DFT results

α-quartz SiO2 [P3221], Mg on Si's site next to interstitial H, charge 0, spin 1/2, about C1 symmetry, nucleus: O with 2 Si at 1.61 to 1.62 Å, 5.06 Å from the atom with the most spin by HSE06 hybrid DFT → ¹⁷O Fermi contact term -5.99 MHz, b(¹⁷O) in A∥ = a + 2b -5.99 MHz, ¹⁷O quadrupole coupling constant -5.22 MHz, quadrupole asymmetry parameter 0.06, Voronoi spin population of the atom 0.032 electrons, s-orbital spin population in the atom's PAW sphere 0.001 electrons
monoclinic hafnium oxide [P2$_1$/c], Ti incorporated on the Hf sublattice (Ti$_{Hf}$), charge -1, spin 1/2, about C1 symmetry, nucleus: O with 3 Hf at 2.11 to 2.21 Å and 1 Ti at 2.19 Å, 2.19 Å from the atom with the most spin by HSE06 hybrid DFT → ¹⁷O Fermi contact term 1.58 MHz, b(¹⁷O) in A∥ = a + 2b -1.99 MHz, ¹⁷O quadrupole coupling constant 0.66 MHz, quadrupole asymmetry parameter 0.73, Voronoi spin population of the atom 0.014 electrons, p-orbital spin population in the atom's PAW sphere 0.001 electrons